First-principles data

| Crystal | Method | Remark | Reaction energy with each species adsorbed separately [eV] |
|---|---|---|---|
| Al(CH3CH(CH2)CH3)Br* -> AlBr* + CH3CH(CH2)CH3* on D023-ZrAl3(110), Al terminated | RPBE//rev-vdW-DF2 | this method puts whole depositions too far uphill | 0.30 |